enargite Cu$_{3}$AsS$_{4}$, boron on the arsenic site, 1 in 4
functional: r²SCAN
substitution energy: -0.73 eV

Pt2PdAl (space group P4/mbm), Ga substituting for Al, 1 in 8
functional: rev-vdW-DF2
remark: doubtful: it includes the strain energy of another functional's geometry
substitution energy: 0.91 eV

SnPb$_{7}$S$_{8}$ (space group I4/mmm), antimony on the lead site (site 1 of 2), 1 in 14
functional: HSE
remark: doubtful: it includes the strain energy of another functional's geometry
substitution energy: 1.50 eV

ordered Mg$_{0.25}$Cd$_{0.5}$Hg$_{0.25}$S (space group I$\bar{4}$2m), silver on the magnesium site, 1 in 4
functional: PET-OMat-S+D3(BJ) (machine-learned potential)
substitution energy: 3.36 eV